lithium manganese bromide (Li$_2$MnBr$_6$) (No. 162) was studied in r²SCAN+U+rVV10, where its exfoliation energy equals 11.6 meV/Å^2, its exfoliation energy equals 47 meV atom⁻¹, its exfoliation energy for a more favorable stacking order equals 13.3 meV/Å^2 and its monolayer ionization potential equals 7.34 eV. Within r2SCAN meta-GGA, the (001) facet of La$_6$PtAg$_5$ intermetallic (No. 65) (top layer 3 Ag, then 3 La) is found to have a work function of 3.9 eV. the tysonite lanthanum(III) fluoride(10$\bar{1}$0) surface (No. 165) (top layer F, then LaF, F and F) was studied in r2SCAN meta-GGA, where its surface energy equals 0.8 J m⁻². The (112) facet of strontium calcium palladium antimonide (Sr$_2$CaPd$_4$Sb$_3$) (No. 115) (top layer Sb, then Pd) was studied in r2SCAN meta-GGA, where its directionally averaged tensile surface stress equals 0.4 N/m. An interstitial H atom in rubidium mercury sulfide (Rb$_2$Hg$_3$S$_4$) (No. 72) (at the chemical potential limit most favorable to the defect) was studied in r²SCAN+rVV10 with HSE06 band edges (remark: further charges may be stable), where its E$_f$(q = +1, E$_F$ = E$_{VBM}$) equals -0.45 eV and its E$_f$(q = -1, E$_F$ = E$_{VBM}$) equals 3.94 eV. BaCdSn2F8 (P2/m) was studied in r²SCAN+rVV10, where its monolayer ionization potential equals 6.61 eV, its electron affinity of the monolayer equals 1.67 eV, its monolayer thickness between outermost atomic centers equals 5.50 Å, its repeat distance per layer in the bulk equals 6.12 Å and its shortest interlayer contact distance d$_{min}$ equals 2.77 Å. Within HSE06 hybrid DFT, the (100) surface of WMoO6 (Amm2) (ending in half a plane of O over WO2, from the bulk band edges) is found to have an E$_{vac}$ − E$_{CBM}$ of 6.0 eV. O vacancy in CaZn(CO3)2 (R-3) was studied in DD-RSH-CAM, where its (2+/+) defect level above the top of the valence band equals 4.12 eV, its (2+/+) defect level below the bottom of the conduction band equals 4.85 eV, its (+/0) defect level above the top of the valence band equals 4.32 eV, its donor ionization energy (+/0) equals 4.65 eV, its acceptor ionization energy (0/-) equals 7.11 eV and its (0/-) defect level below the bottom of the conduction band equals 1.85 eV.